First-principles data

r2SCAN+D4 predicts that Nb2Te (space group P4/mmm, tetragonal) has a worst-axis ρλ product of 189.9 10⁻¹⁶ Ω m² and a mean plasma frequency ω_p,∥ parallel to the layers of 4.29 eV.